Calculated properties

compound & symmetry & system & theory & remark & result \\
\hline
cubic InP & F-43m & Pd interstitial & DD-RSH-CAM & a lower state may be missing; a further charge may be stable; this method missed its lab check & highest thermodynamically stable charge state 1 e; lowest stable charge state 0.00 e \\
AlSb & F-43m & Zr substitutional on Al & DD-RSH-CAM & this method missed its lab check & highest thermodynamically stable charge state 1 e \\
3C-CSi & F-43m & Li interstitial & HSE06 hybrid DFT & a lower state may be missing; this method missed its lab check & highest thermodynamically stable charge state 1 e; lowest stable charge state 0.00 e \\
tetragonal O3PbTi & - & Na substitutional on Pb & HSE06 hybrid DFT & not checked against measurements & highest thermodynamically stable charge state 0.00 e; lowest stable charge state -1 e \\
YAG (Y3Al5O12) & Ia-3d & Ru on Al's site, on the 16a site with 6 O neighbours at a mean 1.92 Å & DD-RSH-CAM & the carriers may be the host's own; a charge may not be stable; a further charge may be stable & highest thermodynamically stable charge state 3 e \\
α-quartz GeO2 & - & As interstitial & DD-RSH-CAM & a lower state may be missing; the carriers may be the host's own; a charge may not be stable; a further charge may be stable; this method missed its lab check & highest thermodynamically stable charge state 5 e \\
C & Fd-3m & substitutional O dopant & DD-RSH-CAM & - & highest thermodynamically stable charge state 2 e \\
wurtzite GaN & - & Ni interstitial & r2SCAN with HSE06 band edges & a lower state may be missing; a further charge may be stable & highest thermodynamically stable charge state 2 e; lowest stable charge state 0.00 e \\
monoclinic O2Zr & - & Co interstitial & HSE06 hybrid DFT & a lower state may be missing; this method missed its lab check & highest thermodynamically stable charge state 3 e; lowest stable charge state -1 e \\
diamond cubic Si & Fd-3m & Zr on Si's site & r2SCAN with HSE06 band edges & a charge may not be stable & highest thermodynamically stable charge state 2 e \\
β-Ga2O3 & - & Au substitutional on Ga, at the 4i position with 6 O nearest neighbours at 2.00 Å on average & HSE06 hybrid DFT & - & highest thermodynamically stable charge state 2 e; lowest stable charge state -2 e \\
2H-S2W & P63/mmc & Y substitutional on W & r2SCAN+rVV10 with HSE06 band edges & this method missed its lab check & highest thermodynamically stable charge state 0.00 e \\
CdI2-type HfS2 & - & Ga substitutional on Hf & DD-RSH-CAM & this method missed its lab check & highest thermodynamically stable charge state 1 e; lowest stable charge state -1 e \\
Al3N4Y & Cm & Hf substitutional on Y, alloy with ordered site occupancies & HSE06 hybrid DFT & a further charge may be stable; this method missed its lab check & highest thermodynamically stable charge state 1 e; lowest stable charge state 0.00 e \\
HfO4Si & I41/amd & Zn interstitial & r2SCAN with HSE06 band edges & a lower state may be missing; a further charge may be stable & highest thermodynamically stable charge state 2 e; lowest stable charge state -2 e \\
CuAu-ordered AlAs2Ga & - & Cl substitutional on As, alloy with ordered site occupancies & HSE06 hybrid DFT & a further charge may be stable & highest thermodynamically stable charge state 2 e; lowest stable charge state 0.00 e \\